Task: estimate the r2SCAN+U result for triclinic Gd2Ni2O5 in P-1, triclinic.
Answer: volumetric mass density 7.51 g/cc and E_hull (compound itself excluded from the hull) 100 meV/atom